We ran r²SCAN on the Ba2Sn3Sb6 (001) surface [Pnma] (remark: on (001), nearest to Sb and Sn) and found that its Ea(H2(g) dissociative adsorption, r2SCAN) is 0.946 eV and its transition-state energy ETS for dissociative adsorption of H2 (r²SCAN) is 0.95 eV. When the LaSnO (201) surface [P4/nmm] is calculated with r²SCAN (remark: on (201), next to La and Sn), the Ea(H2(g) dissociative adsorption, r2SCAN) is 0.825 eV, the DFT-r2SCAN reaction barrier for H2 dissociation from the adsorbed molecular precursor is 0.89 eV, the transition-state energy ETS for dissociative adsorption of H2 (r²SCAN) is 0.83 eV and the H2 dissociated-state energy with the fragments next to each other (r2SCAN meta-GGA) is 0.40 eV. We ran r²SCAN on the LiZn2AlSe4 (102) surface [I-42m] (remark: on (102), next to Se and Zn) and found that its Ea(H2(g) dissociative adsorption, r2SCAN) is 0.819 eV, its DFT-r2SCAN reaction barrier for H2 dissociation from the adsorbed molecular precursor is 0.91 eV, its transition-state energy ETS for dissociative adsorption of H2 (r²SCAN) is 0.82 eV and its H2 dissociated-state energy with the fragments next to each other (r2SCAN meta-GGA) is 0.65 eV. When the TiNb2C2 (10-1) surface [C2/c] is calculated with the study of a molecule's splitting in DFT (r2SCAN, on a path from the gas that only a learned potential relaxed) (remark: on (10−1)), the Ea(H2(g) dissociative adsorption, r2SCAN) is 0 eV. We ran r²SCAN on the CdAs2 (100) surface [P2_1/c] (remark: on (100), next to As and Cd) and found that its Ea(H2(g) dissociative adsorption, r2SCAN) is 1.035 eV, its H2 dissociated-state energy with the fragments next to each other (r2SCAN meta-GGA) is 0.56 eV and its transition-state energy ETS for dissociative adsorption of H2 (r²SCAN) is 1.04 eV. We ran r²SCAN on the Cu2NiMn3O8 (100) surface [P4_332] (remark: on (100), next to Mn and O) and found that its Ea(H2(g) dissociative adsorption, r2SCAN) is 0.59 eV, its transition-state energy ETS for dissociative adsorption of H2 (r²SCAN) is 0.59 eV and its H2 dissociated-state energy with the fragments next to each other (r2SCAN meta-GGA) is -0.32 eV. We ran r²SCAN on the orthorhombic perovskite CaVO3 (010) surface (remark: on the CaO side of (010), nearest to Ca and O) and found that its Ea(H2(g) dissociative adsorption, r2SCAN) is 0.045 eV, its DFT-r2SCAN reaction barrier for H2 dissociation from the adsorbed molecular precursor is 0.15 eV and its transition-state energy ETS for dissociative adsorption of H2 (r²SCAN) is 0.05 eV. We ran r²SCAN on the PrYMg6 (01-18) surface [R-3m] (remark: on (01−18), with the saddle 0.15 eV below the gas) and found that its Ea(H2(g) dissociative adsorption, r2SCAN) is 0 eV. When the NaTlBi (001) surface [C2/m] is calculated with r²SCAN (remark: on (001), next to Bi, Na and Tl), the Ea(H2(g) dissociative adsorption, r2SCAN) is 1.653 eV, the H2 dissociated-state energy with the fragments next to each other (r2SCAN meta-GGA) is 1.23 eV and the transition-state energy ETS for dissociative adsorption of H2 (r²SCAN) is 1.65 eV. When the Sc3AsTe2 (01-12) surface [R-3m] is calculated with r²SCAN (remark: on (01−12), next to Sc), the Ea(H2(g) dissociative adsorption, r2SCAN) is 0.3 eV, the DFT-r2SCAN reaction barrier for H2 dissociation from the adsorbed molecular precursor is 0.49 eV, the transition-state energy ETS for dissociative adsorption of H2 (r²SCAN) is 0.30 eV and the H2 dissociated-state energy with the fragments next to each other (r2SCAN meta-GGA) is -0.15 eV. When the ZnTe (110) surface is calculated with r²SCAN (remark: on (110), next to Te and Zn), the Ea(H2(g) dissociative adsorption, r2SCAN) is 1.26 eV, the H2 dissociated-state energy with the fragments next to each other (r2SCAN meta-GGA) is 1.14 eV and the transition-state energy ETS for dissociative adsorption of H2 (r²SCAN) is 1.26 eV. When the Mn7ZnN2 (001) surface [P4/mmm] is calculated with r²SCAN (remark: on the MnZn side of (001), next to Mn), the Ea(H2(g) dissociative adsorption, r2SCAN) is 0.17 eV and the transition-state energy ETS for dissociative adsorption of H2 (r²SCAN) is 0.17 eV.